Calculated properties

Within DFT-r2SCAN, phosphorus at the nitrogen position (P<sub>N</sub>) (3-fold site) in hexagonal BaHf<sub>3</sub>N<sub>4</sub> (barium hafnium nitride) in No. 194 (1/24 substitution) (remark: doubtful) is found to have an energy of substitution of 2.2 eV. The neutral oxygen interstitial (O<sub>i</sub>) in monoclinic Fr<sub>2</sub>Na<sub>3</sub>Br<sub>5</sub> (francium sodium bromide) in No. 12 (30-atom simulation cell) was studied in LAK, where its theoretical largest eigenvalue gap in the neighborhood of the Fermi level equals 2.353 eV and its theoretical highest occupied to lowest unoccupied eigenvalue gap equals 1.800 eV.